{"compound": "scheelite-type BaWO4", "space_group": "I41/a", "method": "DD-PBE0", "calculated band gap [eV]": 7.62}
{"compound": "LaCuGe", "space_group": "P-6m2", "method": "DFT-PBEsol", "formation energy [eV per atom]": -0.65}
{"compound": "LaPt3Cu2", "space_group": "P6/mmm", "system": "in the LaNi3Cu2 lattice", "method": "DFT-r2SCAN", "calculated band gap [eV]": 0.00}
{"compound": "ZrVSe3Te", "space_group": "P3m1", "method": "DFT (LDA)", "density of states within about 0.2 eV of the Fermi level [states/eV per atom]": 0.503, "spin polarisation near the Fermi level [%]": 10.19, "largest spin moment on one atom [μB]": 0.720}
{"compound": "Pb2HgSeTe2", "space_group": "Imm2", "method": "PET-OMat-S (machine-learned potential)", "remark": "without LO-TO splitting", "highest zone-center phonon frequency [cm⁻¹]": 105}
{"compound": "HfZrGe2O8", "space_group": "Cm", "method": "DFT-PBEsol", "static dielectric constant": 12.7}
{"compound": "Ti6In2C", "space_group": "P4/mmm", "method": "DFT-HSE06", "calculated band gap [eV]": 0.00}
{"compound": "BaAg2Sn2", "space_group": "I4/mmm", "system": "-0.75% biaxial strain parallel to (100)", "method": "DFT-r2SCAN", "remark": "without LO-TO splitting", "highest zone-center phonon frequency [cm⁻¹]": 156}
{"compound": "Ba4TeO3", "space_group": "Pm-3m", "method": "DFT-r2SCAN", "mean electron effective mass [electron masses]": 0.45}
{"compound": "Mg2Cd5Te7", "space_group": "R3m", "method": "PBEsol+D3(BJ)", "calculated smallest direct gap [eV]": 0.882}
{"compound": "In4SbBi3", "space_group": "P-43m", "method": "DFT-r2SCAN", "lattice constant a [Å]": 6.706, "density [g/cm³]": 6.652, "mean distance to the nearest neighbour [Å]": 2.884}
{"compound": "Sc3Sb2Te", "space_group": "P-3m1", "method": "DFT-PBEsol", "resistivity at 300 K [μΩ cm]": 23.0}
{"compound": "Cd5SSe2Te2", "space_group": "R3m", "method": "DFT (LDA)", "density of states within about 0.2 eV of the Fermi level [states/eV per atom]": 0.237}
{"compound": "Zr3NiO", "space_group": "Cmcm", "system": "+0.75% biaxial strain parallel to (010)", "method": "DFT-PBEsol", "volume [Å³ per atom]": 15.8}
{"compound": "Sn3PbSi2", "space_group": "Imm2", "system": "+1.2% biaxial strain parallel to (100)", "method": "DFT-PBEsol", "remark": "without LO-TO splitting", "highest zone-center phonon frequency [cm⁻¹]": 313}
{"compound": "WNbGe2Si2", "space_group": "Cm", "method": "DFT-PBEsol", "resistivity at 300 K [μΩ cm]": 15.7}